Computed values

| Compound | Space group | Case | Functional | Remark | Result |
|---|---|---|---|---|---|
| tetragonal YRu2Ga2B | P4/mmm, No. 123 | manganese on the ruthenium site (Mn_Ru), 1-in-8 replacement | r2SCAN meta-GGA | - | electronic DOS in a window of about ±0.4 eV centered on the Fermi energy 0.409 states/eV per atom |
| triclinic SiAsS | P-1, No. 2 | - | MACE-MPA-0+D3(BJ) (machine-learned potential) | - | average volume per atom 23.3 A^3/atom |
| Sc8AgAu3Hg2Al2 | Cm | - | PET-MAD-S 1.6 (machine-learned potential) | - | enthalpy of formation -0.60 eV/atom |
| hexagonal NaIBr2 | P6_3/mmc, No. 194 | - | DFT (PBEsol) | - | elastic stiffness c44 -0.28 GPa |
| (0 1 0) orthorhombic CrRh5 surface | Cmmm, No. 65 | t_film = 5.6 Å | DFT (PBEsol) | doubtful | net magnetic moment μ 0.12 Bohr magnetons per atom |
| orthorhombic ordered Mg0.75Cd0.25O | Cmmm, No. 65 | indium on the cadmium site (In_Cd), 1-in-4 replacement | r2SCAN meta-GGA | - | a 6.212 Å; unit-cell edge length b 8.760 Å; cell parameter along the c axis 3.085 Å; mean dopant-site bond length (CN = 6) 2.235 Å; ΔV_atom/V_atom 1.392 % |
| monoclinic ordered In0.125Ga0.5Al0.375Sb | Cm, No. 8 | - | HSE06 hybrid DFT | - | calculated max. energy gap near E_F 0.748 eV; calculated energy gap between occupied and unoccupied states 0.748 eV |
| (11-20) rhombohedral V3PO7 surface | R3m, No. 160 | t_film = 4.0 Å | HISS | - | electron affinity 3.34 eV |
| (1 0 0) tetragonal Ti2Co2Pd surface | P4/mbm, No. 127 | t_film = 6.7 Å | DFT (PBEsol) | - | electronic DOS in a window of about ±0.2 eV centered on the Fermi energy 0.913 states/eV per atom |
| monoclinic PdAgF4 | P2_1/c, No. 14 | neutral palladium-on-silver antisite defect (Pd_Ag), 24-atom simulation cell | DFT (PBEsol) | - | electronic DOS in a window of about ±0.4 eV centered on the Fermi energy 0.466 states/eV per atom |
| ZrTiNbN3 | I4mm | neutral Nb vacancy, 30-atom cell | r2SCAN+rVV10 | - | electronic DOS in a window of about ±0.4 eV centered on the Fermi energy 0.306 states/eV per atom |
| monoclinic AsP3 | Pm, No. 6 | two-dimensional crystal, 4-layer-thick film | r2SCAN+D3(BJ) | doubtful: the cells may differ in a second way, such as a distortion that only some of them made, so their differences needn't come from the stated change | calculated band gap E_g 0.00 eV |
| (1 1 0) tetragonal WRu2Si surface | P4/mmm, No. 123 | t_film = 8.1 Å | DFT-LDA | - | calculated band gap E_g 0.00 eV |
| NbAg2 | P6/mmm | - | HSE06 hybrid DFT | - | electronic DOS in a window of about ±0.4 eV centered on the Fermi energy 0.262 states/eV per atom |
| (10-10) hexagonal La6InSn2 surface | P-62m, No. 189 | t_film = 22.6 Å | DFT-LDA | - | electronic DOS in a window of about ±0.2 eV centered on the Fermi energy 1.452 states/eV per atom |
| Ba3Mg2Zn | P4/mmm | - | MACE-MPA-0 (machine-learned potential) | - | elastic stiffness c44 18.67 GPa; Poisson's ratio ν_H in the Hill approximation 0.208; longitudinal sound velocity v_l (polycrystalline) 3.175 km/s; polycrystalline transverse sound velocity 1.929 km/s; θ_D from elastic constants 187.8 K |